According to LDA, GaB5N4P2 in Cm (at p = 0.5 GPa) has a calculated smallest direct gap of 1.446 eV.